formula  space group  case  method  result
C₂Hf₃N₂Ti  Cmmm  -  LAK  D(E) averaged from about 0.2 eV below to about 0.2 eV above EF 0.260 states/eV per atom
C₃GeSi₄  P4̄3m  +0.5% biaxial strain in the (001) plane  HSE06 hybrid DFT  D(E) averaged from about 0.2 eV below to about 0.2 eV above EF 0.058 states/eV per atom
Ba2CaAl  P4/mmm  -  HSE06 hybrid DFT  D(E) averaged from about 0.2 eV below to about 0.2 eV above EF 0.634 states/eV per atom; Fermi-surface average of vF 3.803 10⁵ m/s
AsC₂SeZr₄  P6̄m2  -  HSE12s+SOC  D(E) averaged from about 0.2 eV below to about 0.2 eV above EF 0.325 states/eV per atom